Computed values

gas-phase reaction LuCl3 → LuCl2 + Cl / a collision-limit estimate on CCSD(T)//PBE0-D3(BJ) (remark: not checked against measurements) / upper-bound log10 k(p→∞) at 200 °C, with k in s⁻¹ -37.8 / upper-bound log10 k(p→∞) at 300 °C, with k in s⁻¹ -28.2 / upper-bound log10 k(p→∞) at 400 °C, with k in s⁻¹ -21.5
gas-phase reaction Hf(NMe2)3(OCH2CF3) → Hf(NMe2)3 + OCH2CF3 / a collision-limit estimate on PBE0-D3(BJ) (remark: not checked against measurements) / upper-bound log10 k(p→∞) at 200 °C, with k in s⁻¹ -35.4 / upper-bound log10 k(p→∞) at 300 °C, with k in s⁻¹ -25.7 / upper-bound log10 k(p→∞) at 400 °C, with k in s⁻¹ -18.9
gas-phase reaction BCl2(NEtMe) → BCl2 + NEtMe / a collision-limit estimate on r2SCAN-D4//PBE0-D3(BJ) (remark: not checked against measurements) / upper-bound log10 k(p→∞) at 200 °C, with k in s⁻¹ -33.1 / upper-bound log10 k(p→∞) at 300 °C, with k in s⁻¹ -23.9 / upper-bound log10 k(p→∞) at 400 °C, with k in s⁻¹ -17.4
gas-phase reaction Al(EtCp)3 → Al(EtCp)2 + EtCp / a collision-limit estimate on r2SCAN-D4//PBE0-D3(BJ) (remark: not checked against measurements) / upper-bound log10 k(p→∞) at 200 °C, with k in s⁻¹ -7.1 / upper-bound log10 k(p→∞) at 300 °C, with k in s⁻¹ -2.2 / upper-bound log10 k(p→∞) at 400 °C, with k in s⁻¹ 1.3